Calculated properties

HSE06 hybrid DFT run on Al₂CO in P-4m2, No. 115 finished: electron band mass = 0.28 m_e
r²SCAN+rVV10 run on AlPSnS in P3m1, No. 156 finished: electron band mass = 0.49 m_e